Formula & Symmetry & Method & Remark & Result \\
\hline
Sn$_5$Te$_6$ & P-1, #2 & DFT (r2SCAN) & - & modulus of rigidity (G) 23 GPa; elastic modulus 56 GPa \\
Bi(SeO3)Cl & Pnma & r2SCAN+rVV10 & - & magnetic moment 0.00 Bohr magnetons per atom \\
KInB$_2$N$_2$ & P31m, #157 & DFT (r2SCAN) & the magnetic order is undecided & maximum local magnetic moment 0.10 μ_B; J$_s$ 0.03 T; magnitude of the spin polarisation of the Fermi-level density of states 100 % \\
GaClF$_2$(001) surface & P-1, #2 & HSE06, as a correction to r2SCAN+rVV10 & - & HSE06 ionization potential 8.78 eV; EA (HSE06, most stable surface) 4.21 eV \\
CsOs16Si14Sb2 & Pmn21 & DFT (r2SCAN) & - & elongation of the Wulff shape 1.09; flatness of the equilibrium crystal shape 5.83; surface area fraction of the dominant form on the equilibrium crystal shape 77 %; mean surface energy of the equilibrium morphology 0.61 J/m²; formation energy of a 5 nm nanoparticle -0.077 eV per atom; equilibrium crystal shape (ECS) sphericity Ψ 0.56 \\
SrMgSbCl & P4/nmm, #129 & r2SCAN+rVV10 & - & heat of formation -1.64 eV per atom \\
Bi$_7$Ir(PO$_4$)$_8$ & P1, #1 & r2SCAN+rVV10 & - & volume 12.1 Å³/atom \\
Ba$_2$HfTaO$_6$ & P6$_3$/mmc, #194 & DFT (r2SCAN) & - & K$_0$ 159 GPa \\